Crystal & Space group & System & Functional & Result & experiment \\
\hline
Rb2Ni5Se5 & I4/m & double counting: fixed, kelvin: 600 & PBEsol+DMFT at 600 K with a fixed double counting, paramagnetic & charge gap of the paramagnetic DMFT solution 0.0 eV; mass enhancement m*/m from DFT+DMFT 1.8; Sommerfeld coefficient γ per formula unit from DMFT 72.3 mJ/(mol K²); largest long-lived local moment of the paramagnet along a single axis from dynamical mean-field theory 0.3 μB; largest equal-time local moment along one axis in DMFT 1.08 μB & - \\
CuB6S3 & P-1 & no spin & GGA-PBE & volume per atom 12 Å³ per atom & - \\
H₃AsO₄ & P1 & no spin & r2SCAN+rVV10 & formation energy from the elements -1.1 eV/atom & H3AsO4 (phase not stated): formation enthalpy -900.4 kJ/mol (298 K) \\
MgBa₂TeO₆ & Fm-3m & - & HSEsol & formation energy from the elements -2.4 eV/atom & - \\